Q: What does r2SCAN on HSE06 geometries give for iron replacing gallium (FeGa) in GaN (charge 0, spin 5/2, about C3v symmetry, nucleus: Ga with 4 N at 1.95 to 1.96 Å, 5.19 Å from the atom with the most spin) (remark: the isotropic part lacks core polarization; in a test radical the isotropic part was over 25% off the all-electron value)?
A: The Fermi contact term for ⁶⁹Ga is -0.82 MHz and the ⁶⁹Ga anisotropic hyperfine parameter b (A∥ = a + 2b) is 0.13 MHz.

Q: What does r2SCAN on HSE06 geometries give for Re on Ga's site in InGaZnO4 (space group P2/m) (Ga and Zn ordered in rows, charge +3, spin 1/2, about Cs symmetry, nucleus: Ga with 4 O at 1.84 to 1.93 Å, 3.29 Å from the atom with the most spin) (remark: the isotropic part lacks core polarization; in a test radical the isotropic part was over 25% off the all-electron value)?
A: The Fermi contact term for ⁶⁹Ga is 94.3 MHz and the ⁶⁹Ga anisotropic hyperfine parameter b (A∥ = a + 2b) is 3.69 MHz.